DFT results

crystal & symmetry & case & method & remark & result \\
\hline
rhombohedral PtTe & R3̄m & [112̄0], [11̄00] shear strain component = +2.25% & rev-vdW-DF2 & - & density of states within about 0.2 eV of the Fermi level 0.482 states/eV per atom; mean Fermi velocity 7.869 10⁵ m/s; energy relative to the unstrained cell 1.349 meV/atom; shear stress 0.824 GPa \\
Y3PtCd2 & P-3m1 & - & HSE & - & density of states within about 0.2 eV of the Fermi level 0.458 states/eV per atom \\
tetragonal MgPt₅Al₄ & P4/mmm & - & r²SCAN & - & density of states within about 0.2 eV of the Fermi level 0.354 states/eV per atom; elastic constant C11 169.6 GPa; elastic constant C12 193.1 GPa; elastic constant C13 179.2 GPa; elastic constant C33 196.5 GPa; elastic constant C44 87.09 GPa \\
cubic MnPt₂Sb & Fm3̄m & - & GGA-PBEsol & - & density of states within about 0.2 eV of the Fermi level 0.582 states/eV per atom; mean Fermi velocity 5.596 10⁵ m/s; spin polarisation near the Fermi level -14.75 %; largest spin moment on one atom 3.833 μB \\
cubic Ti₃Sn & Pm3̄m & -0.8% equibiaxial strain in (001) & HSE & doubtful: the average over energy may be far from the value at the Fermi level itself, and can even change the other way & density of states within about 0.2 eV of the Fermi level 0.803 states/eV per atom \\
ScSiGe & Cmcm & on the lattice of ScAlGe & GGA-PBEsol & - & density of states within about 0.2 eV of the Fermi level 0.382 states/eV per atom \\
rhombohedral Fe₄NiAl₂ & R3̄m & at 2 GPa & r²SCAN & - & density of states within about 0.2 eV of the Fermi level 0.527 states/eV per atom; spin polarisation near the Fermi level -23.07 %; largest spin moment on one atom 2.466 μB \\
tetragonal YTiPt₂ & P4/mmm & at the lattice parameters of YHfPt₂ & AM05 & - & density of states within about 0.2 eV of the Fermi level 0.845 states/eV per atom; mean Fermi velocity 3.626 10⁵ m/s \\
hexagonal HfTiP & P6̄2m & - & WC & - & density of states within about 0.2 eV of the Fermi level 0.896 states/eV per atom \\
tetragonal V₂B & I4/mcm & at 10 GPa & LAK & - & density of states within about 0.2 eV of the Fermi level 0.524 states/eV per atom \\
B2 TiNi & - & - & r²SCAN & - & density of states within about 0.2 eV of the Fermi level 1.266 states/eV per atom; mean Fermi velocity 3.588 10⁵ m/s \\
orthorhombic La₂Pt₃Ag₃ & Amm2 & +3.6% equibiaxial strain in (001) & r²SCAN & - & density of states within about 0.2 eV of the Fermi level 0.472 states/eV per atom; energy relative to the unstrained cell 20.34 meV/atom; mean in-plane stress, positive in tension 3.499 GPa \\
orthorhombic GeSeTe & Immm & at 4.5 GPa & rVV10 & - & density of states within about 0.2 eV of the Fermi level 0.406 states/eV per atom \\
Zr3Hf3GeSi2 & P-62m & - & GGA-PBEsol & - & density of states within about 0.2 eV of the Fermi level 0.585 states/eV per atom \\
tetragonal ZrCuGe₂ & P4/nmm & - & DFT-LDA & - & density of states within about 0.2 eV of the Fermi level 0.413 states/eV per atom \\
monoclinic Sn₂InTe₄ & P2/m & - & optB88-vdW & - & density of states within about 0.2 eV of the Fermi level 0.395 states/eV per atom \\
In5N2Sb3 & Immm & - & r²SCAN & doubtful: the cells may differ in a second way, such as a distortion that only some of them made, so their differences needn't come from the stated change & density of states within about 0.2 eV of the Fermi level 0.233 states/eV per atom \\
CoAuSn & I4/mmm & - & OFR2 & - & density of states within about 0.2 eV of the Fermi level 0.775 states/eV per atom \\
orthorhombic Co₅Ni₃ & Cmmm & - & WC & - & density of states within about 0.2 eV of the Fermi level 1.090 states/eV per atom; spin polarisation near the Fermi level -72.08 %; largest spin moment on one atom 1.719 μB \\
tetragonal TiZrCN & P4mm & - & r²SCAN & - & density of states within about 0.2 eV of the Fermi level 0.244 states/eV per atom \\
monoclinic In₅Sn₂ & C2/m & +1% uniaxial deformation along [100] & SG4 & doubtful & density of states within about 0.2 eV of the Fermi level 0.462 states/eV per atom \\
tetragonal RuCo₃CuAl₃ & P4mm & - & GGA-PBEsol & - & density of states within about 0.2 eV of the Fermi level 0.648 states/eV per atom; spin polarisation near the Fermi level -28.22 %; largest spin moment on one atom 1.673 μB \\
trigonal WTiMoS₆ & P3m1 & - & r2SCAN+D3(BJ) & - & density of states within about 0.2 eV of the Fermi level 0.183 states/eV per atom \\
trigonal SnPdTe₃Se & P3m1 & +1.5% (0001) biaxial strain, out-of-plane dimension fixed & vdW-DF2 & - & density of states within about 0.2 eV of the Fermi level 0.450 states/eV per atom \\
WAl2OF5 & I4mm & - & r²SCAN & doubtful: the average over energy may be far from the value at the Fermi level itself, and can even change the other way & density of states within about 0.2 eV of the Fermi level 0.594 states/eV per atom \\
cubic BaAlBr₆ & Fm3̄m & at 6 GPa & MS-B86bl & - & density of states within about 0.2 eV of the Fermi level 1.038 states/eV per atom \\
rhombohedral Pb₂Si₃C₂Ge₃ & R3m & at the lattice parameters of Hf₂Si₃C₂Ge₃ & GGA-PBEsol & - & density of states within about 0.2 eV of the Fermi level 0.233 states/eV per atom \\
tetragonal CoRu₂Au & P4/mmm & - & r2SCAN-L & - & density of states within about 0.2 eV of the Fermi level 1.376 states/eV per atom; mean Fermi velocity 2.859 10⁵ m/s; spin polarisation near the Fermi level -14.39 %; largest spin moment on one atom 1.187 μB \\
tetragonal Ti₂Fe₃Al & P4/mmm & at the lattice parameters of V₂Fe₃Al & r²SCAN & doubtful: the average over energy may be far from the value at the Fermi level itself, and can even change the other way & density of states within about 0.2 eV of the Fermi level 0.809 states/eV per atom \\
tetragonal Ca₂Ir₄GaSi₃ & P4̄m2 & - & GGA-PBEsol & - & density of states within about 0.2 eV of the Fermi level 0.389 states/eV per atom; shear modulus (Hill average) 55.84 GPa; Young's modulus (Hill average) 150.3 GPa; elastic constant C11 229.5 GPa; elastic constant C12 123.3 GPa; elastic constant C13 131.1 GPa \\
orthorhombic Pb₂CSn & Ama2 & +1.5% equibiaxial strain in (001) & rev-vdW-DF2 & - & density of states within about 0.2 eV of the Fermi level 0.338 states/eV per atom \\
Ca2CuAgMnO2S2 & I-4m2 & - & PBEsol+SOC & - & density of states within about 0.2 eV of the Fermi level 0.368 states/eV per atom; largest spin moment on one atom 3.520 μB; largest orbital moment on one atom, in size 0.008 μB \\